DFT results

* free-standing (011) slab of monoclinic (P21/c) Hf$_{0.5}$Zr$_{0.5}$O$_{2}$ with 8 cation layers, alternating Hf and Zr planes, 1 HF adsorbed per 38 Å² cell on each surface: LDA on r²SCAN+rVV10 geometries (remark: not checked against measurements) surface energy (mean of both faces, relative to the crystal and free HF at 0 K) 0.51 J m⁻², total energy referenced to the bulk monoclinic (P21/c) crystal and isolated HF molecules at T = 0 K 148.8 meV per cation, integral adsorption energy per HF, starting from the uncovered film (negative for exothermic uptake) -2.932 eV
* a free-standing (010) film of 2 cation layers cut from polar orthorhombic (Pca21) HfO2, polar axis c, bare: r²SCAN on r²SCAN+rVV10 geometries (remark: not checked against measurements; it may have no barrier to the lower form; only metastable) surface energy (mean of both faces) 1.96 J m⁻², energy difference E − E$_{m}$ (m: bulk monoclinic P21/c phase) 1667.8 meV per cation, magnitude of the vacuum-level step across the film 0.01 eV